First-principles data

ScGaO3 in R32 (R32 order with 12% unlike pairs) was studied in GGA-PBE (remark: doubtful: it includes the strain energy of another functional's geometry), where its energy relative to the R3c order equals -10.28 meV/atom.